Simulation summary

oxygen interstitial (O_i) in a-In-Ga-Zn-O with In:Ga:Zn = 2:1:1 (at a site where it rests at charge 0 as a peroxide ion, with O bonded to Zn at 2.09 Å, Zn at 2.13 Å, In at 2.36 Å, and O bonded to Ga at 1.95 Å, Zn at 2.08 Å, In at 2.36 Å, Fermi level at the conduction band minimum, against ½O2) was studied in DD-PBE0 (remark: a learned potential made the glass; not checked against measurements, and a related check on crystals missed; one site in one model; includes a lasting rearrangement of the glass), where its formation energy (charge -2) equals -1.80 eV.
Within r2SCAN, substitutional C on the P site in ZB indium phosphide (charge state -1) is found to have an on-site force constant of C (in any direction) of 12.6 eV/Å².
polar orthorhombic (Pca21) Hf0.25Zr0.75O2 with Ce on 3.12% of the cation sites (stress-free, one quasi-random Zr24Hf7CeO64 cell) was studied in LDA (remark: not checked against measurements), where its mean optical permittivity equals 5.51.
Within DD-PBE0 on HSE06 geometries, substitutional Mg on the Hf site in m-hafnium oxide (charge -1, spin 1/2, about C1 symmetry, nucleus: Hf with 7 O at 2.03 to 2.22 Å, 2.16 Å from the atom with the most spin) (remark: this charge is never the stable one) is found to have a net spin on the atom (in its Voronoi cell) of -0.012 electrons.